Computed values

Nb3Co2Al3 (P-62m) was studied in DFT (PBEsol), where its lowest optical phonon frequency at Γ (imaginary shown as negative) equals 129.4 1/cm.
Within PET-OMat-S (machine-learned potential), CaCdZn2Te4 (P-4m2) is found to have a cell volume per atom of 35 Å³ per atom.
Within TPSS, L12 Ni3Co (Pm-3m) is found to have a magnetic moment of 0.9 Bohr magnetons per atom. Experimentally, Co0.25Ni0.75 (alloy, fcc, Fm-3m) has a saturation moment per atom of 0.876 μB (298 K).
Within vdW-DF-cx, BaCo2Sn2 (I4/mmm) (same cell size and shape as BaIr2Sn2) is found to have a N(E) within ~0.2 eV of E_F of 0.812 states/eV per atom, a spin polarization ratio near the Fermi energy of 24.80 % and a maximum site-projected spin moment of 0.305 Bohr magnetons.
Within vdW-DF-cx, Lu2PdAg (P4/mmm) is found to have a calculated VBM–CBM gap of 0.0 eV.
Within DFT-LDA, LiAgTaNbO6 (R3) is found to have a cell volume per atom of 11 Å³ per atom.
ZrTaV2Ge2 (P4mm) was studied in r2SCAN meta-GGA, where its lowest optical phonon frequency at Γ (imaginary shown as negative) equals 91.17 1/cm.
Ti4V (I4/m) was studied in RPA@r2SCAN, where its ΔH_f equals 0.1 eV/atom.
Within DFT-LDA, VPbO2 (R-3m) (uniaxial strain ∥ [1-100]: +1%) is found to have a magnetic moment of 0.4 Bohr magnetons per atom.
Within M06-2X, InAlPAs (P3m1) is found to have a calculated direct gap E_g,dir of 3.905 eV.
GeHf2Te3 (P-3m1) was studied in DFT (PBEsol), where its mass per unit volume equals 9.253 g cm⁻³, its average nearest-neighbor distance equals 2.921 Å, its cell length a equals 3.654 Å, its lattice constant c equals 12.61 Å and its mean bond length between the Hf site and its 6 nearest neighbours equals 2.883 Å.
CoCu2In2 (P3m1) (at 8 GPa) was studied in PET-OMat-S (machine-learned potential), where its cell volume per atom equals 16 Å³ per atom.
Within r2SCAN meta-GGA, KIrS2 (R-3m) is found to have a cell volume per atom of 24 Å³ per atom.
cubic calcium metasilicate perovskite (Pm-3m) (+4.5% equibiaxial strain in (110), other strain components zero) was studied in CHGNet 0.3.0+D3(BJ) (machine-learned potential), where its lowest optical phonon frequency at Γ (imaginary shown as negative) equals -72.38 1/cm.
KRbCdFCl3 (Imm2) was studied in DFT (PBEsol), where its electron effective mass equals 0.46 mₑ.
Within BEEF-vdW, CaBi2HfO6 (R3) (biaxial ε_∥ = -3.6%, (0001) plane) is found to have a cell volume per atom of 15 Å³ per atom.
ZrPtGe (P-6m2) was studied in HSE06 hybrid DFT, where its calculated VBM–CBM gap equals 0.0 eV.
Within AM05, NaAlPH (P6_3mc) is found to have a calculated VBM–CBM gap of 2.2 eV.
Cs2ThBr5I (I4mm) (+0.8% uniaxial strain along [100]) was studied in DFT (PBEsol), where its cell volume per atom equals 40 Å³ per atom.
GaAl2P2Sb (I-4m2) (at 2 GPa) was studied in r2SCAN meta-GGA, where its dilatation ΔV/V equals -2.484 %.
Within PBEsol+SOC, Fe2CoPtNi2 (P4mm) (-2.4% equibiaxial strain in (110), other strain components zero) is found to have a calculated VBM–CBM gap of 0.0 eV.
In3GaN4 (I-42m) (+2% biaxial strain in the (001) plane) was studied in B3LYP, where its calculated direct gap E_g,dir equals 1.173 eV.
Rb2NaAgTiSe4 (C222) was studied in r2SCAN meta-GGA, where its cell volume per atom equals 32 Å³ per atom.
Within HSE06 hybrid DFT, Bi2ScAlO6 (R3) is found to have a calculated VBM–CBM gap of 4.3 eV.